Compound & Symmetry & System & Theory & Result \\
\hline
RhPd6Ag7Zn6 & Cm & - & r²SCAN & average volume per atom 15.1 Å^3/atom \\
(001) HfTi₄N₄ surface & I4/m & - & r²SCAN & γ_surf 1.59 J/m² \\
MgZnAs2 & Pca21 & - & r2SCAN+rVV10 & compression modulus 65 GPa \\
Pt3Ag3Ga & P-6m2 & - & r²SCAN & compression modulus 143 GPa \\
(001) Tm₂Pt surface & Pnma & - & r²SCAN & E_vac − EF 2.92 eV \\
Cu2Mo3O12 & R-3c & bands: r2scan & r²SCAN & frontier d-band width W 0.51 eV; largest hopping integral in the frontier d bands 0.091 eV; on-site energy spread within the frontier d manifold 0.00 eV \\
Ta₄C₃ & P6₃/mmc & - & r²SCAN & theoretical band-gap energy 0.00 eV \\
Cd6Zn(SH)S6Cl & Pmn21 & - & HSE06 & theoretical smallest direct band-gap energy Eg,dir 2.44 eV; theoretical Eg (with SOC) 2.43 eV \\